First-principles data

Task: estimate the HSE06 on r2SCAN+rVV10 geometries result for polar Pca2₁ HfO$_2$ containing Fe on 6.25% of cation sites together with compensating O-site vacancies on 1.56% of O sites (zero external stress, single Hf$_{30}$Fe$_2$O$_{63}$ SQS cell, concerted ferroelectric switching via tetragonal geometry) (remark: not checked against measurements; the tetragonal structure is distorted).
Answer: ferroelectric switching energy barrier 56.5 meV per formula unit